Relaxed structures from a DFT study of an O vacancy near the interface of amorphous ZrO2 on amorphous Al2O3

They can include metastable forms and reference structures, such as a clean host or a free molecule. Learned potentials proposed many of the starting structures, and made any amorphous part.

A reaction's end (Al52H2O157Zr40), relaxed in r2SCAN:
251
Lattice="11 0 0 0 11 0 0 0 23.5601" pbc="T T T"
O 0.69 4.503 0.126
Zr 0.001 6.554 0.149
Al 3.252 7.132 0.112
Zr 4.611 2.232 0.421
Zr 1.085 9.465 0.384
O 9.596 3.083 0.514
O 7.043 7.242 0.494
O 2.298 0.128 0.582
O 3.709 5.403 0.556
Zr 8.111 1.77 0.811
O 10.05 8.272 1.032
Zr 7.995 8.912 1.066
Zr 4.437 9.973 1.084
O 1.613 7.552 1.279
O 8.586 10.909 1.362
O 4.34 7.758 1.459
O 0.847 1.936 1.649
O 7.426 4.969 1.571
O 6.272 9.81 1.792
Zr 5.349 5.748 1.866
O 4.277 1.046 1.996
O 4.98 3.627 1.999
Zr 0.006 3.784 2.14
O 10.213 5.846 2.1
O 0.704 9.843 2.37
O 6.915 1.558 2.534
Zr 2.058 0.589 2.799
O 3.295 9.827 2.791
O 1.638 4.298 3.041
Zr 10.648 8.049 3.018
O 8.473 8.936 3.113
Zr 8.308 5.337 3.369
O 3.974 6.09 3.398
O 6.654 6.691 3.351
Zr 3.034 7.89 3.357
Zr 7.411 10.767 3.494
Zr 5.178 2.288 3.578
O 9.511 3.6 3.562
O 1.275 7.12 3.912
O 9.094 0.75 4.102
O 3.351 1.456 4.206
O 6.96 3.885 4.168
O 0.939 0.84 4.432
O 9.39 6.949 4.355
O 6.005 9.508 4.481
Zr 2.707 4.883 4.59
O 4.44 3.811 4.684
Zr 7.465 7.921 4.852
O 10.854 8.956 4.917
Zr 8.374 2.481 4.982
O 6.548 1.349 5.075
O 3.482 8.211 5.372
Zr 10.419 10.84 5.468
O 8.432 9.743 5.606
O 1.841 3.349 5.652
O 7.532 5.957 5.657
Zr 5.896 4.652 5.922
Zr 10.924 7.2 6.048
Zr 2.358 1.343 6.08
O 1.601 5.891 6.068
O 10.004 1.968 6.241
Zr 4.859 9.434 6.228
O 10.189 5.237 6.296
O 4.226 0.38 6.441
O 4.18 5.753 6.395
O 1.296 10.714 6.547
O 7.711 3.487 6.667
O 6.566 8.282 6.681
O 4.947 3.175 7.178
Zr 0.728 4.135 7.161
Zr 2.93 6.929 7.417
O 1.143 8.079 7.413
Zr 8.502 5.271 7.519
O 10.023 10.492 7.549
Zr 5.818 1.349 7.561
O 9.332 7.438 7.622
Zr 7.945 9.651 7.586
O 7.851 0.793 7.715
O 1.397 2.314 7.889
O 6.434 5.342 7.933
O 3.726 8.756 8.047
O 5.936 10.263 8.027
Zr 9.671 1.586 8.233
O 9.991 3.773 8.401
Zr 0.973 10.017 8.44
O 1.557 5.507 8.488
Zr 5.14 4.235 8.95
O 4.258 0.954 9.111
O 6.282 2.504 9.268
O 4.018 6.125 9.365
O 8.627 5.655 9.546
O 0.085 0.655 9.574
O 3.264 3.569 9.575
O 8.525 9.372 9.555
Zr 2.21 1.563 9.729
Zr 4.408 9.913 9.655
Zr 9.542 7.505 9.889
H 1.575 7.294 9.958
O 9.053 2.157 10.102
O 0.239 8.639 10.074
H 2.306 7.306 10.159
O 5.94 8.452 10.21
O 2.349 10.426 10.206
Zr 2.233 5.093 10.337
O 0.877 3.639 10.619
Zr 9.627 4.094 10.586
Zr 5.503 1.859 11.03
O 5.513 4.222 11.035
O 5.739 10.856 11.013
O 10.693 6.041 11.05
Zr 4.808 7.008 11.063
O 3.608 8.598 11.236
Zr 7.39 9.652 11.245
Zr 10.188 0.922 11.483
O 3.628 1.744 11.499
O 8.563 7.878 11.619
Zr 1.501 9.125 11.664
O 8.211 0.421 11.94
O 1.235 1.407 11.854
O 3.186 5.98 12.02
O 8.279 4.422 12.108
O 10.187 2.803 12.278
Al 6.576 4.702 12.311
O 6.36 6.487 12.265
Al 0.908 3.177 12.38
O 10.878 10.113 12.36
Al 10.836 6.274 12.819
Al 2.716 1.253 12.943
O 6.412 2.209 12.87
O 1.168 7.471 12.988
O 0.746 4.801 13.198
Al 7.681 7.344 13.15
O 7.075 9.09 13.2
O 2.104 10.463 13.416
Al 8.087 1.413 13.499
O 2.232 2.917 13.578
O 9.184 6.287 13.671
Al 2.75 6.624 13.714
O 4.227 0.647 13.813
O 9.801 0.798 13.859
O 6.672 4.615 14.076
O 3.577 8.212 14.097
Al 0.283 10.72 14.093
Al 8.457 4.585 14.177
Al 5.587 1.59 14.345
Al 3.59 10.022 14.449
O 8.634 2.851 14.472
O 4.415 5.883 14.537
O 6.991 0.522 14.662
Al 1.536 4.115 14.842
Al 6.863 9.752 14.833
O 6.811 7.301 14.912
O 0.844 1.21 15.093
Al 10.21 2.151 15.099
Al 4.934 7.544 15.135
O 1.999 5.856 15.22
Al 5.406 4.648 15.281
O 5.195 9.503 15.413
O 10.794 9.663 15.412
O 5.187 2.85 15.532
O 10.821 3.868 15.467
O 8.205 9.217 15.847
O 8.441 5.229 15.978
O 3.048 10.795 15.958
Al 8.189 7.352 16.118
Al 2.177 1.344 16.238
O 2.367 3.2 16.18
O 9.964 7.114 16.396
O 9.618 1.239 16.504
Al 10.237 5.213 16.613
Al 9.313 10.438 16.564
Al 0.053 8.476 16.698
O 4.321 7.343 16.798
O 5.836 4.905 17.041
Al 2.276 6.271 16.968
Al 4.33 10.327 17.187
Al 5.479 2.432 17.301
O 1.63 7.938 17.333
O 5.277 0.758 17.417
O 7.227 2.862 17.507
Al 7.625 4.665 17.491
O 0.719 5.523 17.52
Al 8.481 1.667 17.748
O 7.334 7.17 17.68
O 10.337 9.71 17.829
O 8.001 10.987 17.816
O 2.462 1.544 17.943
Al 2.518 3.393 17.966
Al 5.586 7.626 17.981
O 9.581 4.38 18.109
O 3.18 5.187 18.063
O 5.527 9.354 18.181
O 2.966 10.078 18.402
O 4.386 3.168 18.572
Al 4.885 4.981 18.628
Al 2.121 8.662 18.883
Al 6.88 10.226 18.904
O 1.143 3.551 19.129
Al 0.13 5.053 19.204
O 7.587 5.112 19.231
O 9.096 2.063 19.319
O 5.284 6.59 19.348
Al 10.668 10.382 19.439
Al 2.652 0.507 19.46
Al 7.983 6.95 19.453
O 9.717 6.844 19.646
O 0.825 0.641 19.745
O 7.646 8.833 19.7
Al 8.789 3.842 19.771
O 0.663 8.986 19.84
O 1.107 6.238 20.163
O 3.03 7.919 20.168
O 6.66 0.421 20.269
Al 0.957 2.319 20.39
O 5.312 4.432 20.442
O 2.713 2.006 20.473
Al 3.945 3.213 20.584
Al 10.984 7.547 20.593
O 9.414 10.785 20.577
Al 8.224 1.278 20.71
O 10.235 4.23 20.733
O 3.703 10.631 20.777
O 7.8 3.048 21.047
Al 2.67 6.312 21.013
Al 5.677 6.077 21.178
O 7.238 6.936 21.172
O 2.952 4.527 21.345
Al 7.216 8.676 21.407
Al 3.931 8.87 21.401
Al 5.24 0.271 21.454
O 5.03 2.214 21.598
O 5.633 9.356 21.68
Al 6.344 3.454 21.848
O 4.292 6.95 21.944
O 0.411 2.403 22.096
O 0.026 8.06 22.292
Al 9.477 10.622 22.336
O 8.415 1.01 22.477
Al 10.305 3.842 22.548
O 6.325 5.062 22.599
O 8.359 9.279 22.594
O 1.923 6.353 22.664
O 9.37 5.491 22.931
Al 2.457 4.539 23.114
O 3.089 8.914 23.063
O 0.029 10.955 23.058
O 5.072 0.324 23.241
O 2.735 2.765 23.426
Al 1.244 1.514 23.483
O 6.553 2.693 23.498
Al 7.704 5.707 23.501

A reaction's end (Al52H2O157Zr40), relaxed in r2SCAN:
251
Lattice="11 0 0 0 11 0 0 0 23.5601" pbc="T T T"
O 0.688 4.503 0.128
Al 3.262 7.128 0.075
Zr 0.005 6.551 0.152
Zr 4.605 2.236 0.408
Zr 1.095 9.457 0.359
O 9.591 3.085 0.511
O 3.708 5.396 0.536
O 7.066 7.241 0.512
O 2.295 0.139 0.563
Zr 8.112 1.774 0.822
O 10.066 8.278 1.031
Zr 4.462 9.972 1.045
Zr 8.008 8.915 1.063
O 1.65 7.549 1.247
O 4.359 7.754 1.412
O 8.596 10.924 1.412
O 7.42 4.958 1.582
O 0.836 1.932 1.657
O 6.29 9.817 1.769
Zr 5.329 5.761 1.858
O 4.319 1.046 1.975
O 4.981 3.639 1.994
O 10.198 5.848 2.097
Zr 10.99 3.8 2.151
O 0.726 9.815 2.365
O 6.945 1.58 2.58
O 3.304 9.84 2.715
Zr 2.059 0.573 2.755
O 1.612 4.317 3.046
Zr 10.616 8.061 3.032
O 8.468 8.925 3.114
Zr 2.962 7.895 3.249
Zr 8.266 5.313 3.386
O 3.923 6.099 3.358
O 6.622 6.675 3.36
Zr 7.413 10.762 3.49
Zr 5.179 2.332 3.571
O 9.487 3.586 3.575
O 1.218 7.093 3.86
O 3.305 1.526 4.114
O 9.076 0.736 4.207
O 6.936 3.889 4.212
O 9.349 6.936 4.371
O 0.972 0.721 4.469
O 6.013 9.522 4.45
Zr 2.674 4.941 4.602
O 4.4 3.837 4.689
Zr 7.412 7.915 4.859
O 10.842 8.958 4.939
Zr 8.347 2.497 5.037
O 6.501 1.387 5.125
O 3.408 8.31 5.192
Zr 10.403 10.817 5.521
O 1.798 3.333 5.598
O 8.416 9.681 5.626
O 7.469 5.957 5.705
Zr 2.354 1.365 5.973
Zr 5.79 4.705 5.986
O 1.484 5.885 6.048
Zr 10.8 7.12 6.027
Zr 4.759 9.41 6.16
O 4.173 0.384 6.297
O 10.049 1.997 6.308
O 10.087 5.153 6.285
O 4.098 5.81 6.39
O 7.662 3.436 6.729
O 6.485 8.281 6.663
O 1.324 10.807 6.763
Zr 0.648 4.031 7.115
O 4.843 3.209 7.207
O 1.003 8.086 7.373
Zr 5.752 1.386 7.458
Zr 2.752 6.901 7.533
Zr 8.425 5.243 7.56
O 9.291 7.35 7.638
Zr 7.823 9.652 7.576
O 9.933 10.443 7.562
O 7.785 0.784 7.664
O 1.554 2.268 7.895
O 3.723 8.72 7.949
O 6.367 5.301 7.984
O 5.835 10.313 7.954
Zr 9.541 1.601 8.28
O 9.963 3.735 8.442
O 1.613 5.252 8.38
Zr 0.763 9.875 8.458
O 4.008 0.95 8.891
Zr 5.043 4.202 9.051
O 6.17 2.416 9.245
H 2.096 7.235 9.338
O 10.974 0.697 9.537
O 4.059 6.098 9.517
O 8.433 9.333 9.521
Zr 4.315 9.959 9.538
O 8.583 5.62 9.592
Zr 2.306 1.796 9.759
O 3.221 3.621 9.77
O 2.2 10.417 9.848
Zr 9.456 7.477 9.924
O 0.121 8.675 10.055
O 8.955 2.185 10.161
O 5.87 8.486 10.198
Zr 2.04 5.534 10.361
O 0.826 3.835 10.628
Zr 9.635 4.092 10.625
O 5.769 10.914 10.777
H 1.681 7.257 11.011
Zr 5.658 1.88 11.133
O 5.616 4.092 11.085
O 10.633 6.109 11.113
Zr 4.718 7.124 11.142
Zr 7.324 9.666 11.219
O 3.571 8.819 11.253
Zr 10.198 0.923 11.484
O 3.746 1.632 11.47
O 8.508 7.907 11.638
Zr 1.504 8.997 11.644
O 1.324 1.5 11.722
O 8.196 0.415 11.955
O 8.309 4.449 12.187
O 3.237 6.027 12.152
O 10.243 2.789 12.283
Al 0.951 3.264 12.336
Al 6.595 4.756 12.332
O 6.323 6.515 12.257
O 10.919 10.151 12.328
Al 2.753 1.269 12.911
Al 10.805 6.33 12.901
O 6.472 2.186 12.974
O 0.736 4.849 13.227
Al 7.633 7.378 13.167
O 1.09 7.553 13.191
O 6.981 9.118 13.186
O 2.129 10.499 13.384
Al 8.113 1.387 13.549
O 2.248 2.937 13.546
O 9.143 6.344 13.715
O 4.254 0.669 13.837
Al 2.732 6.653 13.788
O 9.822 0.788 13.865
O 6.668 4.64 14.095
O 3.59 8.235 14.114
Al 0.319 10.715 14.078
Al 8.455 4.587 14.182
Al 5.618 1.57 14.43
Al 3.588 10.046 14.442
O 8.662 2.852 14.489
O 4.418 5.906 14.62
O 7.026 0.499 14.728
Al 1.549 4.118 14.843
O 6.802 7.346 14.927
Al 6.863 9.727 14.856
O 0.869 1.223 15.076
Al 10.24 2.155 15.101
Al 4.927 7.563 15.178
Al 5.412 4.659 15.312
O 2.002 5.849 15.262
O 10.818 9.678 15.412
O 10.841 3.87 15.482
O 5.192 9.519 15.453
O 5.205 2.865 15.567
O 8.237 9.207 15.838
O 8.447 5.237 15.989
O 3.044 10.795 15.958
Al 8.212 7.34 16.113
Al 2.192 1.348 16.233
O 2.387 3.203 16.176
O 9.988 7.108 16.4
O 9.65 1.244 16.512
Al 10.253 5.213 16.621
Al 9.335 10.443 16.552
Al 0.069 8.479 16.687
O 4.322 7.375 16.843
Al 2.279 6.269 16.998
O 5.853 4.914 17.069
Al 4.347 10.317 17.173
Al 5.494 2.438 17.327
O 1.635 7.937 17.337
O 5.278 0.765 17.391
O 7.242 2.864 17.526
Al 7.641 4.669 17.506
O 0.728 5.517 17.542
O 7.353 7.179 17.685
Al 8.505 1.672 17.751
O 10.349 9.707 17.825
O 8.022 10.991 17.812
O 2.469 1.551 17.941
Al 2.522 3.396 17.968
Al 5.607 7.641 18.003
O 9.585 4.381 18.115
O 3.192 5.187 18.086
O 5.548 9.37 18.199
O 2.98 10.08 18.393
O 4.395 3.17 18.592
Al 4.901 4.99 18.645
Al 2.133 8.668 18.877
Al 6.911 10.229 18.907
O 1.148 3.547 19.136
Al 0.136 5.051 19.216
O 7.6 5.118 19.247
O 9.108 2.069 19.329
Al 2.664 0.509 19.45
O 5.307 6.599 19.365
Al 10.679 10.381 19.431
Al 7.997 6.954 19.46
O 0.837 0.638 19.741
O 9.728 6.851 19.656
O 7.665 8.837 19.709
Al 8.798 3.846 19.781
O 0.678 8.992 19.843
O 1.116 6.242 20.158
O 3.044 7.916 20.155
O 6.676 0.428 20.266
Al 0.97 2.311 20.39
O 2.724 2 20.476
O 5.326 4.438 20.452
Al 3.956 3.212 20.575
Al 0 7.552 20.594
O 9.426 10.791 20.573
Al 8.236 1.285 20.718
O 10.24 4.245 20.739
O 3.722 10.632 20.76
Al 2.68 6.307 20.997
O 7.817 3.053 21.066
Al 5.692 6.082 21.186
O 7.252 6.942 21.184
O 2.959 4.523 21.334
Al 5.252 0.279 21.439
Al 7.226 8.68 21.412
Al 3.942 8.875 21.382
O 5.043 2.22 21.591
O 5.643 9.357 21.687
Al 6.352 3.46 21.855
O 4.298 6.949 21.939
O 0.405 2.403 22.091
O 0.041 8.069 22.296
Al 9.487 10.624 22.327
O 8.416 1.003 22.489
Al 10.304 3.846 22.547
O 6.334 5.067 22.611
O 1.921 6.344 22.645
O 8.371 9.285 22.598
O 9.374 5.495 22.935
O 3.088 8.921 23.034
Al 2.452 4.538 23.101
O 0.028 10.958 23.065
O 5.077 0.337 23.218
O 2.723 2.766 23.423
Al 1.233 1.522 23.482
O 6.553 2.693 23.507
Al 7.712 5.702 23.518

A reaction's end (Al52H2O157Zr40), relaxed in r2SCAN:
251
Lattice="11 0 0 0 11 0 0 0 23.5601" pbc="T T T"
O 0.722 4.513 0.099
Zr 0.025 6.541 0.172
Zr 1.13 9.486 0.289
Zr 4.616 2.246 0.441
O 2.328 0.157 0.476
O 9.61 3.09 0.504
O 3.85 5.36 0.483
O 6.971 7.173 0.505
Zr 8.104 1.809 0.782
O 9.884 8.167 0.972
Zr 7.928 8.853 1.01
Zr 4.424 10.003 1.02
O 1.375 7.644 1.429
O 4.322 7.731 1.427
O 8.524 10.926 1.361
O 0.855 1.933 1.621
O 7.448 4.925 1.574
O 6.235 9.775 1.741
Zr 5.397 5.734 1.913
O 4.313 1.028 1.991
O 4.996 3.632 2.041
O 10.214 5.753 2.067
Zr -0.001 3.789 2.168
O 0.577 9.971 2.209
O 6.944 1.628 2.55
O 3.171 9.813 2.625
Zr 2.021 0.596 2.75
Zr 10.65 8.17 2.892
O 1.649 4.282 3.049
O 8.495 8.962 3.061
Zr 2.983 7.865 3.234
O 6.685 6.687 3.343
Zr 7.46 10.799 3.343
Zr 8.324 5.325 3.38
O 3.956 6.085 3.381
Zr 5.188 2.333 3.628
O 9.53 3.576 3.621
O 1.227 7.017 3.929
O 3.292 1.556 4.121
O 6.984 3.94 4.225
O 9.021 0.678 4.297
O 9.441 6.963 4.287
O 6.158 9.646 4.437
O 0.971 0.737 4.469
Zr 2.711 4.888 4.611
O 4.439 3.854 4.742
O 0.007 9.049 4.741
Zr 7.509 7.967 4.859
Zr 8.365 2.505 5.097
O 3.506 8.427 5.07
O 6.471 1.509 5.184
Zr 10.427 10.781 5.577
O 1.756 3.379 5.664
O 7.562 6.025 5.71
Zr 0.089 7.117 5.709
O 8.649 9.465 5.74
Zr 2.337 1.409 5.989
Zr 5.855 4.791 6.003
O 1.683 5.863 6.133
Zr 4.841 9.519 6.106
O 10.086 1.978 6.299
O 4.188 0.481 6.369
O 10.22 5.381 6.45
O 4.194 5.903 6.481
O 6.491 8.344 6.607
O 7.74 3.541 6.741
O 1.347 10.848 6.797
O 4.923 3.278 7.214
O 0.999 8.102 7.197
Zr 0.743 4.173 7.279
Zr 5.846 1.433 7.476
O 7.872 0.792 7.588
Zr 8.467 5.348 7.612
Zr 2.821 7.022 7.621
O 10.007 10.41 7.626
Zr 7.919 9.546 7.661
O 3.853 8.807 7.807
O 1.609 2.347 7.944
O 8.932 7.511 7.944
O 6.402 5.393 8.004
O 5.911 10.365 7.988
Zr 9.636 1.559 8.261
O 10.039 3.744 8.454
Zr 0.913 9.76 8.479
O 1.477 5.594 8.595
Zr 5.063 4.284 9.009
O 4.157 1.058 9.052
H 2.157 8.234 9.142
O 6.256 2.521 9.236
O 3.939 6.215 9.485
Zr 4.366 9.998 9.511
O 0.095 0.718 9.556
O 3.207 3.703 9.702
O 8.582 5.559 9.653
O 8.472 9.497 9.66
Zr 2.238 1.752 9.818
O 2.301 10.537 9.836
Zr 9.417 7.487 9.981
O 8.989 2.124 10.123
O 0.068 8.701 10.088
O 5.859 8.488 10.172
Zr 2.072 5.301 10.522
Zr 9.6 4.031 10.634
O 0.857 3.646 10.664
H 1.785 7.204 10.694
O 5.704 10.91 10.896
Zr 5.53 1.902 11.024
O 5.537 4.144 11.059
O 10.636 6.021 11.128
Zr 4.673 7.17 11.132
O 3.58 8.859 11.3
Zr 7.29 9.683 11.271
Zr 10.193 0.823 11.459
O 3.627 1.769 11.509
Zr 1.505 8.899 11.617
O 8.439 7.887 11.672
O 1.256 1.393 11.828
O 8.205 0.389 11.976
O 8.259 4.415 12.187
O 3.217 5.987 12.168
O 10.169 2.711 12.294
Al 6.543 4.741 12.318
O 6.256 6.506 12.27
O 10.921 10.066 12.34
Al 0.876 3.141 12.405
Al 2.716 1.221 12.949
O 6.428 2.167 12.877
Al 10.771 6.261 12.894
O 1.101 7.467 13.11
O 0.709 4.779 13.213
Al 7.576 7.354 13.183
O 6.933 9.094 13.229
O 2.115 10.439 13.417
Al 8.105 1.387 13.513
O 2.213 2.896 13.585
O 9.114 6.306 13.718
O 4.242 0.629 13.801
Al 2.738 6.61 13.808
O 9.798 0.736 13.889
O 6.619 4.592 14.086
O 3.582 8.197 14.125
Al 0.306 10.669 14.072
Al 8.408 4.557 14.174
Al 5.597 1.575 14.343
Al 3.585 10.017 14.446
O 8.638 2.828 14.49
O 4.377 5.857 14.63
O 6.995 0.518 14.703
Al 1.524 4.091 14.852
O 6.773 7.277 14.934
Al 6.838 9.755 14.865
O 0.857 1.19 15.072
Al 10.22 2.118 15.094
Al 4.919 7.522 15.175
Al 5.378 4.606 15.315
O 1.953 5.833 15.26
O 10.806 9.642 15.418
O 10.824 3.839 15.491
O 5.179 9.502 15.47
O 5.188 2.797 15.574
O 8.209 9.19 15.827
O 8.424 5.206 15.983
O 3.073 10.818 15.96
Al 8.193 7.316 16.091
Al 2.172 1.342 16.229
O 2.372 3.195 16.183
O 9.963 7.084 16.395
O 9.664 1.227 16.519
Al 9.322 10.426 16.539
Al 10.23 5.188 16.619
Al 0.041 8.452 16.699
O 4.293 7.333 16.831
Al 2.255 6.255 16.996
O 5.828 4.889 17.059
Al 4.329 10.301 17.188
Al 5.489 2.383 17.341
O 1.617 7.924 17.342
O 5.307 0.706 17.544
O 7.229 2.851 17.544
Al 7.616 4.665 17.508
O 0.698 5.521 17.554
Al 8.512 1.671 17.74
O 7.339 7.149 17.664
O 10.32 9.686 17.826
O 8 10.998 17.771
O 2.444 1.539 17.937
Al 2.501 3.382 17.97
Al 5.591 7.602 17.976
O 9.559 4.368 18.112
O 3.158 5.173 18.089
O 5.5 9.317 18.197
O 2.951 10.072 18.395
O 4.367 3.148 18.568
Al 4.866 4.962 18.622
Al 6.834 10.274 18.837
Al 2.111 8.66 18.877
O 1.122 3.549 19.131
Al 0.113 5.059 19.229
O 9.136 2.045 19.316
O 7.592 5.127 19.253
O 5.284 6.568 19.334
Al 2.64 0.509 19.444
Al 8.014 6.981 19.421
Al 10.654 10.37 19.426
O 9.742 6.853 19.639
O 7.656 8.88 19.626
O 0.814 0.628 19.736
Al 8.782 3.829 19.765
O 0.662 8.985 19.845
O 1.093 6.221 20.228
O 3.023 7.913 20.164
O 6.664 0.425 20.252
Al 0.933 2.305 20.373
O 5.298 4.417 20.421
O 2.691 2.005 20.469
Al 3.923 3.211 20.579
Al 10.991 7.556 20.614
O 9.41 10.77 20.578
Al 8.232 1.264 20.689
O 10.215 4.232 20.734
O 3.705 10.649 20.754
O 7.778 3.013 21.003
Al 2.676 6.31 21.013
Al 5.759 6.061 21.103
O 7.264 6.998 21.121
O 2.946 4.536 21.348
Al 7.221 8.735 21.323
Al 3.949 8.905 21.337
Al 5.244 0.302 21.43
O 5.017 2.216 21.58
O 5.636 9.382 21.649
Al 6.337 3.445 21.809
O 4.376 6.941 21.877
O 0.409 2.408 22.082
O 0.086 8.078 22.312
Al 9.463 10.624 22.336
O 8.416 1.023 22.468
Al 10.325 3.857 22.542
O 6.422 5.06 22.505
O 8.324 9.293 22.573
O 2.022 6.404 22.738
O 9.391 5.502 22.925
O 3.15 8.888 23.026
O 0.023 10.954 23.032
Al 2.493 4.551 23.122
O 5.1 0.356 23.216
O 2.748 2.781 23.43
Al 1.259 1.54 23.452
O 6.541 2.722 23.483
Al 7.727 5.672 23.51
Al 3.53 7.085 23.503
